DFT-r2SCAN run on amorphous-phase InGaZnO4, O atom (bonded to 4 In; 2.79 Å from the defect) at interstitial H (charge -1; as H on metal; nearest metals Zn at 1.8 Å, In at 1.8 Å, In at 2.6 Å, In at 3.2 Å and Ga at 3.3 Å) (remark: not checked against measurements; a learned potential made the glass; usually not the lowest form at this charge; includes a lasting rearrangement of the glass; without the cell's charged background, about 0.2 eV higher per unit of positive charge; with the core hole its sign may differ) finished: initial-state contribution to the O 1s binding energy shift from the average over O atoms in the defect-free film = -0.45 eV, O 1s binding energy shift in the initial-state approximation, relative to the same atom without the defect = -0.09 eV
r2SCAN+rVV10 on r2SCAN geometries run on F-covered Si(111) with one F adsorbed on each first-layer Si atom, recoil ejection of SiF from the surface, SiF with 3 Si-Si bonds to the surface given a translational kick straight out along the normal, its Si starting 1.61 Å under the highest atom, in a 1.15 nm² cell at 0 K (remark: the same calculation in r2SCAN missed its lab check on differences between elements' cohesive energies) finished: energy cost of removing a neutral SiF group with both fragment and surface held rigid = 6.26 eV